[PBE] NbWCr2N2 [P4/nmm]: ΔE_f = -0.45 eV/atom
[RPBE] Ti4MoWNi2Si8 [Cm] (remark: doubtful: it includes the strain energy of another functional's geometry): ΔE_f = -0.39 eV/atom
[PBE] SrTaNb2C6 [Cm]: ΔE_f = 0.10 eV/atom
[PBEsol] FeCoNi2 [P4mm]: ΔE_f = -0.01 eV/atom